At the PBEsol + Landauer transport level, Mo impurity at the hcp Ru (11-24)[1-100] symmetric tilt GB (on Ru sites, solute coverage 1.55 atoms/nm²) (remark: the same calculation in r2SCAN missed its lab check on pure metals' clean boundaries; may not be converged) shows a RA_doped − RA_clean of -0.005 fΩ m², an area-normalized resistance of 0.736 fΩ m², an electron reflection coefficient R (mean) of 56.3 % and a ballistic Landauer conductance per unit area of 0.7656 ×10¹⁵ S/m².
At the RPBE-D3//r²SCAN+rVV10 level, fluorinated wz-ZnO(10-10) (11.9 F/nm²) with adsorbed CF2 (0.75 intact molecules per nm²) (remark: not checked against measurements; the surface is metastable, as it has a lower form; at best metastable, as a reacted form is lower in r2SCAN+rVV10; a bond of the surface opens) shows an E_ads (negative for stable adsorption) of -1.15 eV.
According to r²SCAN+rVV10, an unsupported 6-cation-layer slab model of the rutile (P42/mnm) SnO2 (101) surface (after adsorption of 1 NH3 per 27 Å² on each of the two surfaces) (remark: not checked against measurements) has a longitudinal surface stress along the 4.75 Å edge of the surface cell (negative if compressive) of 1.81 N/m, a surface stress in the in-plane direction orthogonal to the 4.75 Å edge of the surface cell (positive values tensile) of 1.46 N/m and a magnitude of the surface stress fxy (x along the 4.75 Å cell edge) of 0.00 N/m.
At the RPBE//r²SCAN+rVV10 level, the etch step Cl2(g) → Cl (on a further Si and a further Si) + Cl (on a further Si), with the surface's Si-Si parted (the first reaction of Cl2 near the Si-Si back bond of (*Si)SiCl3; once the site has reacted with 2 HCl) on Si(100)-(2×1) passivated with one H per dimer atom (two per dimer) (in-plane supercell area: 1.18 nm2) (remark: r2SCAN+rVV10 missed its lab check on barriers; a lower path may exist; another bond may react more easily) shows an energy barrier from the adsorbed state of 0.75 eV, an ETS relative to the separated reactants of 0.94 eV, a reverse activation energy of 0.60 eV and an Ea,overall (largest rise from any state to a later one) of 0.94 eV.
At the optB88-vdW//rev-vdW-DF2 level, the reaction Cu(iPr-amd)* → Cu(CH3CH(CH2)NC(CH3)NCH(CH3)CH3)* + H* on Al-terminated θ-CuAl2(001) precovered with 6.6 CH3 per nm² (1.83 nm² cell, iPr-amd: N,N'-diisopropylacetamidinate) (remark: the same calculation in rev-vdW-DF2 missed its lab check on clean surfaces' barriers; the surface itself rearranges; the layer rearranges into a higher form than its reference, and a lower one may exist) shows an activation energy from the adsorbed reactant of 1.92 eV, a saddle-point energy with respect to the gaseous reactant of -1.57 eV and a difference in gas-referenced transition-state energy between the covered and clean surfaces (covered − clean) of 1.35 eV.
According to B2GP-PLYP-D3(BJ)//ωB97X-D3(BJ), dissociative ionization of gaseous ZnBr by electron impact to give Zn + Br⁺ + 2 e⁻ (remark: not checked against measurements) has a thermochemical threshold at 0 K of 13.30 eV.
At the r²SCAN-D4//ωB97X-D3(BJ) level, the gas-phase dissociative electron attachment e⁻ + IrCp(PF3) → Ir(PF3)⁻ + Cp (remark: not checked against measurements; a ground state's spin is unsure) shows a thermochemical threshold at 0 K of 2.05 eV.
According to r²SCAN, the Cl_O defect in a-In-Ga-Zn-O with a cation ratio of In:Ga:Zn = 2:3:1 (mean over sites, EF = E_CBM, vs. ½Cl2 and ½O2) (remark: a learned potential made the glass; not checked against measurements) has a formation energy at charge +1 of 1.91 eV.
According to RPBE//rev-vdW-DF2, SiH2Cl2* → SiHCl2* + H* on Co-precovered Co/Si-terminated CoSi(100) (20.5 Co/nm²) (periodic surface cell of 1.17 square nanometres) (remark: an adsorbed state may be short-lived; the saddle is mainly another motion than the bond's breaking; further bonds break past the saddle) has an Ea,rev (from separately adsorbed products) of 1.92 eV.
According to r²SCAN+rVV10, the reaction SiHCl(g) → SiHCl* (addition to dangling bonds; one Si atom bonds to the bare site) at a bare C atom at a step's edge on otherwise H-covered 4H-SiC(0001) with bilayer steps (a neighbouring C bears H, 2.62 nm² cell) (remark: not checked against measurements) has an energy of reaction, from isolated reactants to product of -2.53 eV.
At the HSE06 on r²SCAN geometries level, an In atom (bonded to 5 O; to 6 O without the defect; 2.73 Å from the defect) at interstitial H (charge +1; as a hydroxyl; nearest metals Ga at 2.5 Å, In at 2.6 Å, In at 2.7 Å, In at 2.9 Å and Ga at 2.9 Å) in InGaZnO4 in the amorphous phase (remark: such values missed their lab check, which had only other elements; a learned potential made the glass; includes a lasting rearrangement of the glass) shows a ¹¹⁵In quadrupolar coupling constant C_Q of 118 MHz.
According to r²SCAN-D4//ωB97X-D3(BJ), the gas-phase dissociative electron attachment e⁻ + BEt2Cl → BEt2 + Cl⁻ (remark: not checked against measurements) has a thermochemical threshold at 0 K of 1.67 eV.
At the r²SCAN+rVV10//rev-vdW-DF2 level, cyclo[CH2CH2CH2CH2CH2CH2CH2CH2] adsorbate on the Si-terminated IrSi(011) facet (axes b < a < c) (remark: the same calculation in rev-vdW-DF2 missed its lab check) shows an adsorption energy (negative values indicate binding) of -0.74 eV and a formation energy w.r.t. CH4(g) + H2(g) of 5.44 eV.
According to transition-state theory on rev-vdW-DF2//r²SCAN+rVV10, the etch step (*N)SiF3 + HF(g) + NH3(g) → *NH + NH3(g) + SiF4(g) (HF breaking the last Si-N back bond, with NH3 as the proton's relay; once the site has reacted with 2 HF; the site also has a dative bond to *NH2) on amorphous Si3N4 slab bearing 4.3 NH2 and 4.3 NH per square nanometer of surface (Si site, nearest neighbors before the step: F 1.61 Å, F 1.61 Å, F 1.63 Å, N 1.73 Å, N 2.15 Å, bond broken: 1.73 Å, cell area: 1.16 nm²) (remark: r2SCAN+rVV10 missed its lab check on barriers; a higher saddle may lie on the way; its edge-sharing tetrahedra may be unusually reactive; one patch of a glass that a learned potential made; one site of one small amorphous model; the surface is metastable, as it has a lower form) has a log₁₀ of the surface reaction rate constant k (s⁻¹) from the adsorbed state at 25 °C of -6.3, a log₁₀ of the surface reaction rate constant k (s⁻¹) from the adsorbed state at 250 °C of 1.4 and a log₁₀ of the surface reaction rate constant k (s⁻¹) from the adsorbed state at 600 °C of 5.5.
At the r²SCAN on r²SCAN+rVV10 geometries level, a Cd atom (bonded to 2 C) of gaseous dimethylcadmium (CdMe2) (in the isolated-molecule limit) shows an initial-state Bader charge of Cd (no core hole) of 0.69 e and a q_Bader(Cd) with the core hole (hole charge included) of 1.29 e.
According to PBEsol on r²SCAN geometries, Mo on Ru's site in amorphous Ru46W28N26 (mean over sites) (remark: not checked against measurements; a learned potential made the glass; only 2 sites gave a value; sites were chosen for an easy hop of the host's atom) has a ΔE‡ for the hop into a neighboring Ru vacancy of 0.83 eV.
At the r²SCAN level, a free-standing 0.95 nm diameter [010] nanowire of orthorhombic titanium silicide (TiSi2) (space group Fddd, no. 70) (a < b < c setting, 42 atoms per wire unit cell, composition Ti14Si28) (remark: partly reconstructed from the ideal cut) shows an electronic density of states at the Fermi energy, N(EF) of 0.500 states/(eV atom).
According to r²SCAN+rVV10, layered hexagonal GaN doped with 16.7 cat% La, held flat (cell and ions relaxed to zero stress, single Ga40La8N48 SQS cell) has an effective coordination number of Ga of 3.5, a mean Ga bond length of 1.950 angstrom, an effective coordination number of La of 4.4, a mean La bond length of 2.372 angstrom, an effective coordination number of N of 3.1 and a mean N bond length of 1.956 angstrom.
According to HSE06 ΔSCF on r²SCAN+rVV10 geometries, a surface N atom (bonded to 2 H and Al; accepting 3 H bonds from N, donating 2 H bonds to N; level with the surface's top heavy atom; one of 9 alike) of AlN(0001) with NH2 (θ = 3/4) and NH3 (θ = 1/4) coadsorbed on separate top-layer Al atoms (remark: its lab check passed, but had no case like this; the slab has an unscreened polarization field; the slab's own field lowers the top's lines by roughly 0.55 eV against the substrate's) has a N 1s binding energy shift relative to the substrate peak of 0.72 eV.
According to PBEsol ΔSCF on r²SCAN+rVV10 geometries, a surface Ru atom (bonded to H, 6 Al and 4 Ru; 0.1 Å above the adsorbate-free surface's top heavy atom; one of 2 alike) beside reacted SiH3(NiPr2) (split into C6H15NSi (on Al and Ru) and 2 × H (on Ru)) on RuAl(110) (clean surface) (coverage = 1.00/nm2) (remark: its lab check passed, but had no case like this; other products may be lower) has a Ru 3d5/2 binding energy shift relative to the substrate peak of 0.01 eV.
According to ωB97X-D3(BJ), gaseous SnH3(NiPr2)⁺ (doublet, cation of: (diisopropylamido)trihydridotin) has a Hirshfeld charge on Sn of 0.55 e, a Hirshfeld charge on each terminal H atom bonded to the central Sn of -0.04 e, a Hirshfeld charge on the diisopropylamido ligand of 0.58 e, an integrated spin density on the Sn atom (Hirshfeld partitioning) of 0.02, a Hirshfeld spin density on each terminal H of the central Sn atom of 0 and a Hirshfeld spin population on the diisopropylamido ligand of 0.96.
According to PBEsol on HSE06 geometries, a Ga-on-N antisite (GaN) in gallium nitride (GaN) (charge 0, spin 1, about C3v symmetry, nucleus: Ga with 3 N at 1.92 to 1.94 Å and 1 Ga at 2.30 Å, 2.3 Å from the atom with the most spin, mean of 3 alike) has a CQ(⁶⁹Ga) of 18.2 MHz and a net unpaired spin inside the atomic Voronoi polyhedron of 0.178 electrons.
According to r²SCAN with HSE06 band edges, Zr substituting for Cd (ZrCd) in hawleyite (CdS) (remark: a further charge may be stable) has a q_max (stable charge states) of 2 e and a q_min (lowest stable charge state) of 0.00 e.
At the r²SCAN-D4/SMD//B3LYP-D4 level, HF2⁻ attack on SiH(OH)2–OSiH3 (molecular model of HSQ) in water with cleavage of the Si–O bond (3 additional explicit H₂O, etchant at 1 mol L⁻¹, associative reaction path) (remark: this method missed its lab check) shows a Gibbs free energy of association of the separated reactants into the reactant complex at 25 °C of 4.8 kJ mol⁻¹, a Gibbs free energy of the first transition state (Si-F bond formation) relative to the separated reactants at 25 °C of 30.3 kJ mol⁻¹, a Gibbs free energy change for forming the intermediate adduct from the separated reactants at 25 °C of 20.8 kJ mol⁻¹, a ΔG(TS2, Si–O cleavage + H transfer) vs. separated reactants at 25 °C of 23.9 kJ mol⁻¹ and a product-complex free energy at 25 °C, referenced to the free reactants of -1.0 kJ mol⁻¹.